According to r2SCAN ΔSCF on r2SCAN+rVV10 geometries, a surface Al atom (bonded to F and 3 N; 1.7 Å below the adsorbate-free surface's top heavy atom) beside intact adsorbed acetic acid on AlN(0001) with 3/4 ML of F (1 ML = one per top-layer Al atom) (coverage 1.00 per nm²) (remark: its lab check passed, but had no case like this; the slab has an unscreened polarization field; a bond of the surface opens) has a ΔBE_final(Al 2p3/2) vs. substrate peak of 0.43 eV.